DFT results

Compound & Case & Theory & Remark & ⁶⁷Zn quadrupolar coupling constant C$_Q$ [MHz] & Integrated spin magnetization in the atom's Voronoi volume [electrons] \\
\hline
zincite (ZnO) & point defect Bi$_{\mathrm{Zn}}$, charge +2, spin 1/2, about C3v symmetry, nucleus: Zn with 4 O at 1.93 to 2.08 Å, 2.08 Å from the atom with the most spin, mean of 3 alike & PBEsol on HSE06 geometries & another electronic state than HSE06's; not a gapped ground state in this method & 21.6 & 0.003 \\